DFT results

When YPtCu (space group P-6m2) is calculated with r2SCAN meta-GGA, the bare plasma frequency ωpl is 4.79 eV, the root-mean-square Fermi velocity is 5.44 ×10⁵ m/s, the bulk resistivity × electron mean free path is 12.5 ×10⁻¹⁶ Ω m², the lowest plasma frequency ωp is 4.04 eV, the Drude plasma energy (maximum over directions) is 5.12 eV and the resistivity–mean free path product along the best axis is 11.0 ×10⁻¹⁶ Ω m². We ran r2SCAN meta-GGA on NiPd3Zn (space group C2/c) and found that its bare plasma frequency ωpl is 4.71 eV, its root-mean-square Fermi velocity is 3.92 ×10⁵ m/s, its bulk resistivity × electron mean free path is 12.6 ×10⁻¹⁶ Ω m², its lowest plasma frequency ωp is 4.03 eV, its Drude plasma energy (maximum over directions) is 5.08 eV and its resistivity–mean free path product along the best axis is 11.4 ×10⁻¹⁶ Ω m². When Ti4SnSb (space group I4mm) is calculated with r2SCAN meta-GGA, the bare plasma frequency ωpl is 1.97 eV, the root-mean-square Fermi velocity is 2.34 ×10⁵ m/s, the bulk resistivity × electron mean free path is 31.5 ×10⁻¹⁶ Ω m², the lowest plasma frequency ωp is 1.92 eV, the Drude plasma energy (maximum over directions) is 2.06 eV and the resistivity–mean free path product along the best axis is 28.7 ×10⁻¹⁶ Ω m². When TaNiS3 (space group P2_1/m) is calculated with r2SCAN+rVV10, the bare plasma frequency ωpl is 2.27 eV, the root-mean-square Fermi velocity is 2.93 ×10⁵ m/s, the bulk resistivity × electron mean free path is 29.2 ×10⁻¹⁶ Ω m², the lowest plasma frequency ωp is 1.47 eV, the Drude plasma energy (maximum over directions) is 3.08 eV and the resistivity–mean free path product along the best axis is 16.6 ×10⁻¹⁶ Ω m². When CaMg3Ga4 (space group P4/mmm) is calculated with r2SCAN meta-GGA, the bare plasma frequency ωpl is 6.51 eV, the root-mean-square Fermi velocity is 10.4 ×10⁵ m/s, the bulk resistivity × electron mean free path is 12.8 ×10⁻¹⁶ Ω m², the lowest plasma frequency ωp is 6.16 eV, the Drude plasma energy (maximum over directions) is 6.67 eV and the resistivity–mean free path product along the best axis is 12.8 ×10⁻¹⁶ Ω m². When HfPt2Ag (space group I4/mmm) is calculated with r2SCAN meta-GGA, the bare plasma frequency ωpl is 4.93 eV, the root-mean-square Fermi velocity is 6.96 ×10⁵ m/s, the bulk resistivity × electron mean free path is 14.9 ×10⁻¹⁶ Ω m², the lowest plasma frequency ωp is 4.22 eV, the Drude plasma energy (maximum over directions) is 6.10 eV and the resistivity–mean free path product along the best axis is 9.63 ×10⁻¹⁶ Ω m². When MgAgInSn (space group Cm) is calculated with r2SCAN meta-GGA, the bare plasma frequency ωpl is 4.63 eV, the root-mean-square Fermi velocity is 7.90 ×10⁵ m/s, the bulk resistivity × electron mean free path is 19.9 ×10⁻¹⁶ Ω m², the lowest plasma frequency ωp is 3.17 eV, the Drude plasma energy (maximum over directions) is 5.52 eV and the resistivity–mean free path product along the best axis is 14.9 ×10⁻¹⁶ Ω m². We ran r2SCAN+rVV10 on K3NaU2Se6 (space group C2/m) and found that its bare plasma frequency ωpl is 0.35 eV, its root-mean-square Fermi velocity is 1.07 ×10⁵ m/s, its bulk resistivity × electron mean free path is 452 ×10⁻¹⁶ Ω m², its lowest plasma frequency ωp is 0.06 eV, its Drude plasma energy (maximum over directions) is 0.46 eV and its resistivity–mean free path product along the best axis is 271 ×10⁻¹⁶ Ω m². We ran r2SCAN+U on Bi2Fe2O7 (space group Fd-3m) and found that its bare plasma frequency ωpl is 1.82 eV, its root-mean-square Fermi velocity is 2.25 ×10⁵ m/s, its bulk resistivity × electron mean free path is 40.5 ×10⁻¹⁶ Ω m² and its transport spin polarization is 100 %. When FeNiPd6 (space group P4/mmm) is calculated with r2SCAN meta-GGA, the bare plasma frequency ωpl is 5.59 eV, the root-mean-square Fermi velocity is 4.52 ×10⁵ m/s, the bulk resistivity × electron mean free path is 10.0 ×10⁻¹⁶ Ω m², the lowest plasma frequency ωp is 5.48 eV, the Drude plasma energy (maximum over directions) is 5.65 eV and the resistivity–mean free path product along the best axis is 9.77 ×10⁻¹⁶ Ω m². We ran r2SCAN meta-GGA on Fe3Pd4Pt (space group Pmma) and found that its bare plasma frequency ωpl is 4.53 eV, its root-mean-square Fermi velocity is 5.14 ×10⁵ m/s, its bulk resistivity × electron mean free path is 15.5 ×10⁻¹⁶ Ω m², its lowest plasma frequency ωp is 4.13 eV, its Drude plasma energy (maximum over directions) is 4.77 eV and its resistivity–mean free path product along the best axis is 13.4 ×10⁻¹⁶ Ω m². We ran r2SCAN meta-GGA on CaMg3Ni (space group Cmmm) and found that its bare plasma frequency ωpl is 4.80 eV, its root-mean-square Fermi velocity is 5.93 ×10⁵ m/s, its bulk resistivity × electron mean free path is 13.4 ×10⁻¹⁶ Ω m², its lowest plasma frequency ωp is 4.38 eV, its Drude plasma energy (maximum over directions) is 5.06 eV and its resistivity–mean free path product along the best axis is 12.4 ×10⁻¹⁶ Ω m². When zirconium monotelluride (space group P4/nmm) is calculated with r2SCAN+rVV10, the bare plasma frequency ωpl is 2.34 eV, the root-mean-square Fermi velocity is 4.02 ×10⁵ m/s, the bulk resistivity × electron mean free path is 38.6 ×10⁻¹⁶ Ω m², the lowest plasma frequency ωp is 1.52 eV, the Drude plasma energy (maximum over directions) is 2.66 eV and the resistivity–mean free path product along the best axis is 30.0 ×10⁻¹⁶ Ω m². We ran r2SCAN meta-GGA on Sr2AgZn5 (space group Cmcm) and found that its bare plasma frequency ωpl is 3.73 eV, its root-mean-square Fermi velocity is 4.91 ×10⁵ m/s, its bulk resistivity × electron mean free path is 19.0 ×10⁻¹⁶ Ω m², its lowest plasma frequency ωp is 3.05 eV, its Drude plasma energy (maximum over directions) is 4.03 eV and its resistivity–mean free path product along the best axis is 16.3 ×10⁻¹⁶ Ω m². We ran r2SCAN meta-GGA on Cr6MnFe (space group P4/mmm) and found that its bare plasma frequency ωpl is 2.48 eV, its root-mean-square Fermi velocity is 3.06 ×10⁵ m/s, its bulk resistivity × electron mean free path is 27.6 ×10⁻¹⁶ Ω m², its lowest plasma frequency ωp is 2.35 eV, its Drude plasma energy (maximum over directions) is 2.54 eV and its resistivity–mean free path product along the best axis is 25.6 ×10⁻¹⁶ Ω m². When Hf6Pd7Al16 (space group Fm-3m) is calculated with r2SCAN meta-GGA, the bare plasma frequency ωpl is 2.84 eV, the root-mean-square Fermi velocity is 4.85 ×10⁵ m/s and the bulk resistivity × electron mean free path is 32.5 ×10⁻¹⁶ Ω m².